Computed values

| formula | symmetry | theory | net spin moment [μ_B/atom] |
|---|---|---|---|
| SnAuLi | F-43m | r²SCAN | 0.00 |
| Ru2EuSi2 | I4/mmm | r²SCAN | 1.40 |
| ordered CuBr0.2Cl0.8 | I-4 | GGA-PBE | 0.00 |
| Ta2ScRbO7 | I-4m2 | r²SCAN | 0.00 |
| Ba4Fe4O11 | Cm | r²SCAN | 0.00 |
| Tc2TaHf | Fm-3m | r²SCAN | 0.00 |
| NbReSe4 | Cm | r²SCAN+rVV10 | 0.00 |
| GaCr3H | Pm-3m | GGA-PBEsol | 0.13 |
| Mn2Mg2RbAs3 | P4mm | r²SCAN | 0.00 |
| Li2Cr2O7 | C2 | r²SCAN+rVV10 | 0.00 |
| AlPtMg | F-43m | r²SCAN | 0.00 |
| RhAlIn2S6 | R3 | r²SCANh | 0.00 |
| KCr2F7 | Imma | r²SCAN+U | 0.00 |
| CrAgLiF6 | P312 | HSE | 0.00 |
| Li2KBO3 | Pnma | r²SCAN | 0.00 |
| NiSc4Sb4 | Immm | r²SCAN | 0.00 |